[r2SCAN+rVV10] p(2×2)-O/Ir(111) (0.25 ML, fcc hollow), Ge atom (in GeH2; bonded to 2 H, and to 2 Ir of the surface) of reacted GeH4 (split into GeH2 (on Ir) and 2 × H (on Ir)), coverage = 0.98/nm2 (remark: other products may be lower): Ge-H bond distance = 1.53 Å, Ge(adsorbate)-Ir(surface) bond distance = 2.44 Å, height relative to the topmost heavy atom of the surface before adsorption = 0.9 Å
[r2SCAN+rVV10] Si0.5Ge0.5(100)-(2×1) slab whose dimer atoms each carry one H, surface Ge atom (bonded to H, 2 Ge and Si; level with the surface's top heavy atom) (remark: one random arrangement of the alloy): Ge-H bond distance = 1.54 Å, d_min(Ge–Ge) = 2.44 Å, longest Ge–Ge bond = 2.45 Å, Ge-Si bond distance = 2.45 Å